Computed values

crystal & case & functional & remark & result \\
\hline
4H-SiC(0001), with one H on each top Si atom & band of the Hf-Cl stretch of Cl bonded to Hf (mixed with the motion of the slab's own bonds; 2 modes per cell) at the reacting site after the step Si-H* + HfCl4 → Si-HfCl3* + HCl, 1.0 nm² cell & r²SCAN+rVV10 & not checked against measurements; the product may have lower forms; less sure, as it couples to atoms that were held & I_IR per cell (E ⊥ surface) 18 km/mol \\
H/Si(001)-(2×1) (fully covered apart from the reacting sites) & band of the Ge-Si stretch of SiH3 bonded to Ge (2 modes per cell) at the reacting site after the step Si2H6(g) → SiH3* + SiH3* (at the two atoms of one dimer (bare Ge and bare Ge)), 2.4 nm² supercell & DFT (PBEsol) & not checked against measurements; the product may have lower forms; rough, from few k-points & total in-plane IR intensity per cell (both components added) 0.6 km/mol \\
(101)-oriented alpha-cristobalite SiO2 with 4.9 Q3 Si-OH surface sites per nm² & band of the torsion of OH bonded to Si (2 modes per cell) at the reacting site after the step O-H* + Hf(OMe)4 → O-Hf(OMe)3* + MeOH, 1.6 nm² supercell & rev-vdW-DF2 & not checked against measurements; the product may have lower forms & I_IR per cell (E ⊥ surface) 13 km/mol \\
hydroxylated α-Al2O3(0001) surface with 15.3 bridging OH groups per nm² & band of the bend of OH bonded to two Al (mixed with the rock of CH3 bonded to Si; the 3rd highest in wavenumber of 3 such; 2 modes per cell) at the reacting site after the step O-H* + SiMe3Cl → O-SiMe3* + HCl, 1.4 nm² supercell & HSE06-D3(BJ) & not checked against measurements; the product may have lower forms & I_IR per cell (E ⊥ surface) 6.3 km/mol \\
clean Al(111) & band of the Al-Cl stretch of Cl bonded to Al and Mo (mixed with the motion of the slab's own bonds; 3 modes per cell) at the reacting site after the step MoOCl4 → MoOCl3* + Cl*, 1.1 nm² supercell & rev-vdW-DF2 & not checked against measurements; the product may have lower forms & I_IR per cell (E ⊥ surface) 11 km/mol \\
clean Si0.25Ge0.75(001)-2×1 & band of the Si-Si stretch of SiH3 bonded to Si (mixed with the motion of the slab's own bonds; one mode per cell) at the reacting site after the step SiH4(g) → SiH3* + H* (at the two atoms of one dimer (bare Si and bare Si)), 2.5 nm² supercell & DFT (PBEsol) & not checked against measurements; the product may have lower forms; rough, from few k-points & total in-plane IR intensity per cell (both components added) 0.3 km/mol \\
NH2/NH-terminated β-Si3N4(0001) (6.0 NH2 nm⁻², 6.0 NH nm⁻²) & band of the antisymmetric N-H stretch of weakly hydrogen-bonded NH2 bonded to Si (2 modes per cell) at the reacting site after the step N-H* + Si(nPr)Cl3 → N-Si(nPr)Cl2* + HCl, 1.5 nm² supercell & DFT (PBEsol) & not checked against measurements; the product may have lower forms; rough, from few k-points & total in-plane IR intensity per cell (both components added) 410 km/mol \\
Ge(001)-2x1 with a chemisorbed H layer & band of the wag of GeH2 bonded to two Ge (mixed with the twist of GeH2 bonded to two Ge; 2 modes per cell) at the reacting site before the step H* + H* → H2(g) (with both atoms from the first of two neighbouring top atoms that aren't dimerised (GeH-H and GeH-H); each site atom also has an outer H), 2.6 nm² supercell & DFT (PBEsol) & not checked against measurements & I_IR per cell (E ⊥ surface) 0.0 km/mol \\
bare Ru(0001) & band of the umbrella of CH3 bonded to O (one mode per cell) at the reacting site before the step OMe* + H* → MeOH (earlier: MeOH dissociates at a bond to H), 1.0 nm² cell & DFT (PBEsol) & not checked against measurements & I_IR per cell (E ⊥ surface) 2.0 km/mol \\
NH2/NH3-terminated AlN(0001) (3:1 ratio, all surface Al atoms capped) & band of the wag of NH2 bonded to Al (mixed with the torsion of NH2 bonded to Al; motion of the slab's own bonds; the 3rd highest in wavenumber of 3 such; 6 modes per cell), 1.0 nm² supercell & rev-vdW-DF2 & not checked against measurements; the slab has an unscreened polarization field & I_IR per cell (E ⊥ surface) 2.1 km/mol \\
hydroxylated (-111) surface of monoclinic ZrO2 with 4.5 bridging OH groups per nm² & band of the bend of OH bonded to two Zr (the 3rd highest in wavenumber of 4 such; one mode per cell) at the reacting site after the step O-H* + MoO2Cl2 → O-MoO2Cl* + HCl, 1.3 nm² supercell & rev-vdW-DF2 & not checked against measurements; the product may have lower forms & I_IR per cell (E ⊥ surface) 5.3 km/mol \\
fluorinated hexagonal La2O3(0001), with 15.0 F per nm² & band of the skeletal bend at La bonded to five F and three O (mixed with the antisymmetric La-O stretch of O bonded to three La; the higher in wavenumber of 2 such; one mode per cell), 1.2 nm² supercell & DFT (PBEsol) & not checked against measurements; one of several forms of this termination & I_IR per cell (E ⊥ surface) 47 km/mol \\
zinc-blende ZnS(110) with 1 ML of H2S (one per surface Zn), one-third dissociated into SH and H & band of the bend of SH bonded to Zn (mixed with the bend of SH bonded to three Zn; one mode per cell), 1.2 nm² supercell & r²SCAN+rVV10 & not checked against measurements & I_IR per cell (E ⊥ surface) 4.2 km/mol \\
clean Cu(111) & band of the antisymmetric C-H stretch of CH3 bonded to C (the higher in wavenumber of 2 such; one mode per cell) at the reacting site after the step EtSH → SEt* + H* (EtSH dissociates at a bond to H), 0.9 nm² supercell & r²SCAN+rVV10 & not checked against measurements; the product may have lower forms & I_IR per cell (E ⊥ surface) 2.1 km/mol \\
Si0.5Ge0.5(100)-(2×1) at 1 ML H coverage (one H on each dimer atom) & band of the Ge-H stretch of GeH bonded to Ge and two Si (2 modes per cell), 1.2 nm² supercell & DFT (PBEsol) & not checked against measurements; one random arrangement of the alloy; rough, from few k-points & total in-plane IR intensity per cell (both components added) 77 km/mol \\
hydroxylated (010)-oriented β-Ga2O3 surface with 5.8 × 10¹⁴ terminal and 5.8 × 10¹⁴ bridging OH per cm² & band of the antisymmetric Ga-O stretch of OH bonded to two Ga (mixed with the skeletal bend at OH bonded to two Ga; Ga-O stretch of OH bonded to Ga; 8 modes per cell), 1.4 nm² supercell & r²SCAN+rVV10 & not checked against measurements; noisy force constants; less sure, as it couples to atoms that were held & I_IR per cell (E ⊥ surface) 16 km/mol \\